First-principles data

| Formula | Space group | System | Functional | a [Å] | Length of lattice vector c [Å] | Average bond length at the dopant site (12 nearest neighbors) [Å] | Relative change in volume per atom [%] |
|---|---|---|---|---|---|---|---|
| Rh2Ir3 | I4/mmm, No. 139 | Cu-on-Rh substitution (CuRh), 1 in every 10 substituted | r2SCAN | 2.699 | 19.16 | 2.708 | -0.392 |